DFT results

V_O with added N near the a-Al2O3/a-In3GaZn2O8 interface, at a depth of 2.6 Å in amorphous In3GaZn2O8 from interface 1 by HSE (remark: one site in one model) -> net spin moment (charge state +2) 1 μB, length of the N atom's shortest bond, to O (charge state +2) 1.349 Å, intrinsic atomic orbital (IAO) charge of the N atom (charge state +2) -0.27 e, largest Hirshfeld spin of one atom, on N (charge state +2) 0.69 μB
an N dangling bond (backed by two Si) with added F near the interface of Si3N4 on Si(001), 0.6 Å into the amorphous Si3N4 from interface 2 by HSE (remark: one site in one model) -> net spin moment (charge state 0) 0.00 μB, length of the F atom's shortest bond, to N (charge state 0) 1.426 Å, intrinsic atomic orbital (IAO) charge of the F atom (charge state 0) -0.23 e
V_O with added H near the a-HfO2/a-InGaZnO4 interface, at a depth of 5.7 Å in amorphous HfO2 from interface 1 by HSE (remark: one site in one model) -> net spin moment (charge state +1) 0.00 μB, length of the H atom's shortest bond, to Hf (charge state +1) 2.008 Å, intrinsic atomic orbital (IAO) charge of the H atom (charge state +1) -0.33 e
Zn_W point defect in suspended monolayer 2H-WSe2 by HSE (remark: the spin is unsure; such sites, shapes and spins missed their lab check) -> net spin moment (charge 0) 2 μB, net spin moment (charge -2) 2 μB
extra O atom at an interstitial site near the amorphous SiO2/amorphous InGaZnO4 interface, 0.4 Å into the amorphous InGaZnO4 from interface 2, bonded to 1 O + 1 Si at charge +1, bonded to 1 Si + 1 Zn at charge -2 by HSE (remark: one site in one model; the defect moves or rebonds away from this site) -> net spin moment (charge state -1) 1 μB, length of the O atom's shortest bond, to Si (charge state -1) 1.573 Å, intrinsic atomic orbital (IAO) charge of the O atom (charge state -1) -1.08 e, largest Hirshfeld spin of one atom, on O (charge state -1) 0.71 μB
extra H atom at an interstitial site near the amorphous Al2O3/amorphous SiO2 interface, site in a-SiO2 at 0.3 Å from interface no. 2, bound to 1 O in the +1 state and to 1 Al in the -1 state by HSE (remark: one site in one model) -> net spin moment (charge state +1) 0.00 μB, length of the H atom's shortest bond, to O (charge state +1) 0.998 Å, intrinsic atomic orbital (IAO) charge of the H atom (charge state +1) 0.40 e
yttrium-doped penta-PdSe2 monolayer, yttrium on the palladium site, free-standing by HSE (remark: such sites, shapes and spins missed their lab check) -> net spin moment (charge +1) 0.0 μB, distance from the Y atom to its nearest neighbour, Se (charge +1) 2.76 Å, Bader charge of the Y atom (charge +1) 1.94 e, net spin moment (charge 0) 1 μB, distance from the Y atom to its nearest neighbour, Se (charge 0) 2.70 Å, Bader charge of the Y atom (charge 0) 1.94 e
substitutional Cl at the S site in a freestanding 2H-MoS2 monolayer under a tensile biaxial strain of 2% by HSE (remark: such sites, shapes and spins missed their lab check) -> net spin moment (charge +1) 0.0 μB, distance from the Cl atom to its nearest neighbour, Mo (charge +1) 2.47 Å, Bader charge of the Cl atom (charge +1) -0.51 e, net spin moment (charge 0) 1 μB, distance from the Cl atom to its nearest neighbour, Mo (charge 0) 2.48 Å, Bader charge of the Cl atom (charge 0) -0.55 e
substitutional aluminum (Al_Zn) with additional hydrogen near the a-HfO2/a-InGaZn4O7 heterointerface, at a depth of 0.1 Å in amorphous InGaZn4O7 from interface 1 by HSE (remark: one site in one model) -> net spin moment (charge state +2) 0.00 μB
Si DB backed by three Si atoms near the Si(001)/HfO2 interface, 0.6 Å deep in Si, interface 1, top HfO2/Si(001) interface by HSE (remark: one site in one model) -> net spin moment (charge state -1) 0.00 μB, length of the Si atom's shortest bond, to Si (charge state -1) 2.355 Å, intrinsic atomic orbital (IAO) charge of the Si atom (charge state -1) -0.35 e
V_In with added H near the a-HfO2/a-In2O3 interface, at a depth of 3.0 Å in amorphous In2O3 from interface 1 by HSE (remark: one site in one model) -> net spin moment (charge state -2) 0.00 μB, length of the H atom's shortest bond, to O (charge state -2) 0.971 Å, intrinsic atomic orbital (IAO) charge of the H atom (charge state -2) 0.38 e
Si vacancy near the interface of SiO2 on the polar faces of 4H-SiC (model 4), in 4H-SiC, 3.8 Å from C-face SiO2/4H-SiC(000-1) interface 2, site coordinated by 4 C by HSE (remark: one site in one model; the defect moves or rebonds away from this site) -> net spin moment (charge state 0) 2 μB, shortest distance across the vacancy, C-C (charge state 0) 1.56 Å, largest Hirshfeld spin of one atom, on C (charge state 0) 0.48 μB
one Br atom on free-standing monolayer h-BN with a four-atom hole (one N and its three neighbours) whose 6 rim atoms are replaced by O, in the landing configuration by HSE06-D3(BJ) on r2SCAN+rVV10 geometries -> net spin moment 1 μB, calculated gap between the filled and empty levels at Γ (in a periodic sheet of 68 atoms) 1.56 eV
As dangling bond (backed by one Al, one Ga and one In) with added OH near the interface of Al2O3 on As-terminated In0.5Ga0.5As(001), depth 0.8 Å in In0.5Ga0.5As from interface 2, between its lower As-terminated (001) face and Al2O3 by HSE (remark: one site in one model; the passivant doesn't stay bonded at the defect; the defect moves or rebonds away from this site) -> net spin moment (charge state -1) 1 μB, largest Hirshfeld spin of one atom, on As (charge state -1) 0.41 μB
V_O near the interface of SiO2 and Si3N4, with SiO2 on top, within a-SiO2, 2.7 Å beyond interface 1, first shell of 2 Si by HSE (remark: one site in one model) -> net spin moment (charge state +2) 0.00 μB, shortest distance across the vacancy, Si-Si (charge state +2) 4.71 Å
Si dangling bond (Ge, O, Si back bonds) near the interface in HfO2/SiO2/Si0.5Ge0.5(001) strained to match Si, 0.6 Å into the Si0.5Ge0.5 from interface 1, its upper (001) face against SiO2 by HSE (remark: one site in one model) -> net spin moment (charge state +1) 0.00 μB, length of the Si atom's shortest bond, to O (charge state +1) 1.609 Å, intrinsic atomic orbital (IAO) charge of the Si atom (charge state +1) 0.85 e
oxygen vacancy near the Al2O3/Si(001) interface, interface 1: Al2O3/top Si(001) face, depth into amorphous Al2O3: 1.4 Å, site coordination: 2 Al + 1 Si by HSE (remark: one site in one model) -> net spin moment (charge state +1) 1 μB, shortest distance across the vacancy, Al-Al (charge state +1) 3.00 Å, largest Hirshfeld spin of one atom, on Si (charge state +1) 0.55 μB
one H atom + pristine monolayer graphene (free-standing), in the landing configuration by RPBE-D3(0) on r2SCAN+rVV10 geometries -> net spin moment 1 μB
nitrogen vacancy near the Si4O5N2/Si(001) interface, within a-Si4O5N2, 0.1 Å beyond interface 2, first shell of 3 Si by HSE (remark: one site in one model) -> net spin moment (charge state -1) 0.00 μB, shortest distance across the vacancy, Si-Si (charge state -1) 2.49 Å
Si vacancy with added 2 H near the interface of HfO2/SiO2 on Si0.75Ge0.25(001) strained to Si, 3.1 Å into the Si0.75Ge0.25 from interface 1, its upper (001) face against SiO2 by HSE (remark: one site in one model) -> net spin moment (charge state -2) 0.00 μB
W_Mo+V_Te defect complex in free-standing 2H-MoTe2 single layer by HSE (remark: may be a broken-symmetry spin state; such sites, shapes and spins missed their lab check) -> net spin moment (charge +1) 3 μB
interstitial H near the interface of amorphous HfO2 on amorphous Al2O3, 0.3 Å into the amorphous Al2O3 from interface 2, bonded to 1 O at charge +1, bonded to 2 Hf at charge -1 by HSE (remark: one site in one model) -> net spin moment (charge state 0) 1 μB, length of the H atom's shortest bond, to Hf (charge state 0) 2.176 Å, intrinsic atomic orbital (IAO) charge of the H atom (charge state 0) 0.06 e, largest Hirshfeld spin of one atom, on H (charge state 0) 0.31 μB
missing O atom near the interface of a HfO2 film on GaN(0001), HfO2/GaN interface #1 (Ga-polar, (0001)), 2.5 Å on the amorphous HfO2 side, bonded to 3 Hf by HSE (remark: one site in one model; the defect moves or rebonds away from this site) -> net spin moment (charge state 0) 0.00 μB, shortest distance across the vacancy, Hf-Hf (charge state 0) 3.49 Å
an O vacancy near the interface of amorphous Al2O3 on β-Ga2O3(-201), 0.7 Å into the amorphous Al2O3 from interface 2, at a site bonded to 2 Al + 2 Ga by HSE (remark: one site in one model) -> net spin moment (charge state +2) 0.00 μB, shortest distance across the vacancy, Ga-Ga (charge state +2) 3.19 Å